formula	case	method	remark	result
α-cristobalite SiO2(101) with 4.9 single silanols per nm²	C atom (in C16H42N4Zr; bonded to 3 H and C; one of 8 alike) of reacted Zr(NEt2)4 (turned into C16H42N4Zr (with H2 from the slab, on O)), coverage 0.61 per nm²	PBEsol ΔSCF on r2SCAN+rVV10 geometries	not checked against measurements; other products may be lower	core-level C 1s binding-energy shift (relative to C bonded to 3 H and C in gaseous Zr(NEt2)4) 0.69 eV
a-HfO2 with F coverage of 6.7 nm⁻²	C atom (bonded to H, N and C; one of 2 alike) of intact adsorbed pyridine, adsorption density 0.84 nm⁻²	r2SCAN ΔSCF on r2SCAN+rVV10 geometries	not checked against measurements; one small patch, and a learned potential made the glass; the surface is metastable, as it has a lower form	core-level C 1s binding-energy shift (relative to C bonded to H, N and C in gaseous pyridine) 0.27 eV; initial-state part of the C 1s shift (relative to C bonded to H, N and C in gaseous pyridine) 1.55 eV; final-state (screening) part of the C 1s shift (relative to C bonded to H, N and C in gaseous pyridine) -1.28 eV
Cl/Si(100)-(2×1) (1 ML, one Cl per dimer atom)	C atom (in C4H10AlO; bonded to 3 H and C; one of 2 alike) of reacted AlMe2(OiPr) (split into C4H10AlClO (with Cl from the slab, with no bond to the surface) and CH3 (on Si)), adsorption density 0.85 nm⁻²	r2SCAN ΔSCF on r2SCAN+rVV10 geometries	not checked against measurements; other products may be lower	ΔE_B(C 1s) vs. C bonded to 3 H and C in AlMe2(OiPr)(g) -0.86 eV; initial-state part of the C 1s shift (relative to C bonded to 3 H and C in gaseous AlMe2(OiPr)) 0.22 eV; final-state (screening) part of the C 1s shift (relative to C bonded to 3 H and C in gaseous AlMe2(OiPr)) -1.08 eV
pristine C54 TiSi2(001)	C atom (bonded to 2 O and C, and to Si of the surface) of intact adsorbed acetic acid, adsorption density 0.64 nm⁻²	r2SCAN ΔSCF on r2SCAN+rVV10 geometries	not checked against measurements; the thin slab distorts; the surface is metastable, as it has a lower form	vacuum-referenced C 1s binding-energy shift (work function of the adsorbate-free surface added) vs. gas-phase AcOH (C bonded to 2 O and C) -4.22 eV; C 1s BE shift due to initial-state effects (reference: C attached to 2 O and one other C in an isolated AcOH molecule, after addition of the work function of the surface without adsorbate) -0.48 eV; final-state contribution to the C 1s core-level shift relative to C bonded to 2 O and C in gas-phase AcOH after adding the work function of the adsorbate-free surface -3.74 eV
diamond (carbon)	tin–vacancy pair (Sn_C–V_C), charge -2, atom: C with 3 C at 1.51 Å and 1 Sn at 2.09 Å, 2.1 Å from the defect	HSE06 ΔSCF on r2SCAN geometries	such values missed their lab check	C 1s core-level binding energy shift from the defect-free crystal -3.85 eV
Ir(111) slab with a p(2×2) array of O adatoms in threefold fcc positions (¼ monolayer)	C atom (bonded to 3 H and N; one of 6 alike) of intact adsorbed SiH(NMe2)3, adsorption density 0.98 nm⁻²	r2SCAN ΔSCF on r2SCAN+rVV10 geometries	not checked against measurements; at best metastable, as a reacted form is lower	ΔBE(C 1s) vs. C bonded to 3 H and N in SiH(NMe2)3(g) (adsorbate-free surface work function added) -0.20 eV; initial-state part of the C 1s shift (relative to C bonded to 3 H and N in gaseous SiH(NMe2)3, after adding the adsorbate-free surface's work function) 1.61 eV; final-state (screening) part of the C 1s shift (relative to C bonded to 3 H and N in gaseous SiH(NMe2)3, after adding the adsorbate-free surface's work function) -1.81 eV
non-crystalline Al2O3 carrying 7.2 OH per nm² of surface	C atom (in a molecule with no bond to the surface; bonded to 3 H and Si; C-Si 1.86 Å; one of 2 alike) of intact adsorbed SiMe3Cl, adsorption density 0.90 nm⁻²	PBEsol ΔSCF on r2SCAN+rVV10 geometries	not checked against measurements; one small patch, and a learned potential made the glass; the surface is metastable, as it has a lower form; at best metastable, as a reacted form is lower	C 1s binding energy minus that of C bonded to 3 H and one Si in Si(CH3)3Cl gas -0.96 eV
Mo(110) with half a monolayer of O adsorbed at three-fold hollows in a (2×1) pattern	C atom (in C2H6Al; bonded to 3 H and Al; one of 2 alike) of reacted AlMe3 (split into C2H6Al (on O) and CH3 (on Mo)), adsorption density 0.89 nm⁻²	PBEsol ΔSCF on r2SCAN+rVV10 geometries	not checked against measurements; other products may be lower	C 1s core-level shift (CLS) referenced to C coordinated by 3 H and Al in the free AlMe3 molecule, aligned to the vacuum level by adding the adsorbate-free surface's work function -1.07 eV
clean (0001) surface of ruthenium	C atom (in C4H9S; bonded to 2 H and 2 C; one of 2 alike) of reacted BuSH (split into C4H9S (on Ru) and H (on Ru)), adsorption density 0.99 nm⁻²	r2SCAN ΔSCF on r2SCAN+rVV10 geometries	not checked against measurements; other products may be lower	core-level C 1s binding-energy shift (relative to C bonded to 2 H and 2 C in gaseous BuSH, 1.52 and 1.53 Å from its heavy neighbours, after adding the adsorbate-free surface's work function) -1.14 eV; initial-state part of the C 1s shift (relative to C bonded to 2 H and 2 C in gaseous BuSH, 1.52 and 1.53 Å from its heavy neighbours, after adding the adsorbate-free surface's work function) 1.15 eV; final-state (screening) part of the C 1s shift (relative to C bonded to 2 H and 2 C in gaseous BuSH, 1.52 and 1.53 Å from its heavy neighbours, after adding the adsorbate-free surface's work function) -2.29 eV
hydroxylated anatase TiO2(001) surface (4.7 terminal OH/nm²)	C atom (bonded to 3 H and C) of intact adsorbed EtSH, adsorption density 0.78 nm⁻²	r2SCAN ΔSCF on r2SCAN+rVV10 geometries	not checked against measurements; the real surface's full reconstruction is left out	shift in carbon 1s binding energy from that of C bonded to 3 H and C in ethyl mercaptan vapor -0.56 eV; initial-state part of the C 1s shift (relative to C bonded to 3 H and C in gaseous EtSH) 0.55 eV; final-state (screening) part of the C 1s shift (relative to C bonded to 3 H and C in gaseous EtSH) -1.11 eV
clean (111) surface of copper	C atom (in C5H5Mg; bonded to H, 2 C and Mg; one of 5 alike) of reacted MgCp2 (split into C5H5Mg (on Cu) and C5H5 (on Cu)), adsorption density 1.14 nm⁻²	r2SCAN ΔSCF on r2SCAN+rVV10 geometries	not checked against measurements; other products may be lower; a charge-transfer final state, so the main line may lie higher	core-level C 1s binding-energy shift (relative to C bonded to H, 2 C and Mg in gaseous MgCp2, after adding the adsorbate-free surface's work function) -0.57 eV; final-state (screening) part of the C 1s shift (relative to C bonded to H, 2 C and Mg in gaseous MgCp2, after adding the adsorbate-free surface's work function) -1.49 eV
clean a-InGaZnO4 slab	C atom (bonded to 3 H and C; 0.2 Å above the adsorbate-free surface's top heavy atom; one of 2 alike) of intact adsorbed InEt3, adsorption density 0.86 nm⁻²	HSE06 ΔSCF on r2SCAN+rVV10 geometries	not checked against measurements; one small patch, and a learned potential made the glass; at best metastable, as a reacted form is lower	core-level C 1s binding-energy shift (relative to C bonded to 3 H and C in gaseous InEt3) -0.07 eV
clean (0001) surface of cobalt	C atom (in C8H10O2Ru; bonded to O and Ru, and to 3 Co of the surface; one of 2 alike) of the adsorbed product of the step Ru(dmbd)(CO)3 → Ru(dmbd)(CO)2* + CO* (dmbd = 2,3-dimethylbutadiene), adsorption density 1.19 nm⁻²	RPBE ΔSCF on r2SCAN+rVV10 geometries	not checked against measurements; the product may have lower forms	C 1s XPS chemical shift vs. C bonded to O and Ru in the free Ru(dmbd)(CO)3 molecule, corrected by adding the bare surface's work function -2.62 eV
β-Si3N4(0001) with 6.0 NH2 and 6.0 NH per nm²	C atom (in C6H18HfN3; bonded to 3 H and N; one of 2 alike) of the adsorbed product of the step N-Hf(NEtMe)3* + NH3 → N-Hf(NH2)(NEtMe)2* + HNEtMe (earlier: Hf(NEtMe)4 binds at N-H and loses NEtMe as HNEtMe), coverage 0.67 per nm²	HSE06 ΔSCF on r2SCAN+rVV10 geometries	not checked against measurements; the product may have lower forms	C 1s BE shift with respect to C attached to 3 H and one N in gas-phase tetrakis(ethylmethylamino)hafnium -1.57 eV
clean RuAl(110)	C atom (bonded to 3 H and In, and to Ru of the surface; one of 2 alike) of intact adsorbed InMe3, adsorption density 1.00 nm⁻²	RPBE ΔSCF on r2SCAN+rVV10 geometries	not checked against measurements; at best metastable, as a reacted form is lower	ΔE_B(C 1s) relative to gas-phase TMIn (C bound to 3 H and In), with Φ of the adsorbate-free surface added to the adsorbate's E_B -1.36 eV
bare, distorted (100) surface of cubic TaN	C atom (bonded to 2 H, O and C) of intact adsorbed EtOH, adsorption density 0.65 nm⁻²	RPBE ΔSCF on r2SCAN+rVV10 geometries	not checked against measurements; the thin slab distorts; the surface is metastable, as it has a lower form; the slab is probably too thin, so it may be 0.4 eV off; the hole is probably overscreened in this small cell	core-level C 1s binding-energy shift (relative to C bonded to 2 H, O and C in gaseous EtOH, after adding the adsorbate-free surface's work function) -1.33 eV
clean Si-Co-Si trilayer-terminated CoSi2(111)	C atom (in C8H24N4Ta; bonded to 3 H and N; one of 8 alike) of reacted Ta(NMe2)5 (split into C8H24N4Ta (on Co and Si) and C2H6N (on Si)), adsorption density 0.91 nm⁻²	PBEsol ΔSCF on r2SCAN+rVV10 geometries	not checked against measurements; other products may be lower	C 1s CLS vs. C bonded to 3 H and N in gaseous pentakis(dimethylamido)tantalum(V), aligned to the vacuum level by adding the adsorbate-free slab's work function -0.35 eV
clean MgO(100)	C atom (bonded to 3 H and Si; one of 3 alike) of intact adsorbed SiMe3Cl, adsorption density 0.71 nm⁻²	r2SCAN ΔSCF on r2SCAN+rVV10 geometries	not checked against measurements; at best metastable, as a reacted form is lower	C 1s binding energy minus that of C bonded to 3 H and one Si in Si(CH3)3Cl gas -0.73 eV; initial-state part of the C 1s shift (relative to C bonded to 3 H and Si in gaseous SiMe3Cl) 0.30 eV; final-state (screening) part of the C 1s shift (relative to C bonded to 3 H and Si in gaseous SiMe3Cl) -1.03 eV
bare Rh(111)	C atom (in C4H9S; bonded to 2 H and 2 C; one of 2 alike) of reacted BuSH (split into C4H9S (on Rh) and H (on Rh)), coverage 1.01 per nm²	r2SCAN ΔSCF on r2SCAN+rVV10 geometries	not checked against measurements; other products may be lower	core-level C 1s binding-energy shift (relative to C bonded to 2 H and 2 C in gaseous BuSH, 1.52 and 1.53 Å from its heavy neighbours, after adding the adsorbate-free surface's work function) -1.16 eV; initial-state part of the C 1s shift (relative to C bonded to 2 H and 2 C in gaseous BuSH, 1.52 and 1.53 Å from its heavy neighbours, after adding the adsorbate-free surface's work function) 0.97 eV; final-state (screening) part of the C 1s shift (relative to C bonded to 2 H and 2 C in gaseous BuSH, 1.52 and 1.53 Å from its heavy neighbours, after adding the adsorbate-free surface's work function) -2.13 eV
bare Al(111)	C atom (bonded to H and 2 C) of intact adsorbed acetylacetone (enol), coverage 0.91 per nm²	PBEsol ΔSCF on r2SCAN+rVV10 geometries	not checked against measurements	core-level C 1s binding-energy shift (relative to C bonded to H and 2 C in gaseous Hacac, after adding the adsorbate-free surface's work function) -1.93 eV